Simulation summary

Mg2Sn5Te8(0001) slab in P-3m1; DFT (r2SCAN); WF 6.17 eV
La2Cu2Pb(010) slab in Cmmm; DFT (r2SCAN); WF 4.18 eV
La3Mg3Ni2Al(10-12) slab in P-62m, spin polarization neglected; DFT (PBEsol); WF 3.02 eV
CaNi4B4 in P42/n, (100) surface, no spin; DFT (r2SCAN); WF 2.75 eV